Crystal; Symmetry; Theory; Hole eff. mass (directional harmonic avg.) [m0]; Modulus of rigidity (Hill average) [GPa]; Isotropic Young's modulus in the Voigt–Reuss–Hill (VRH) scheme [GPa]; Polycrystalline Poisson's ratio ν (Hill average); Aggregate compressional wave velocity VP [km/s]
Ba2 Ca1 S4 Sr1; P2/m; GGA-PBEsol; 0.548; 30.05; 75.32; 0.253; 4.806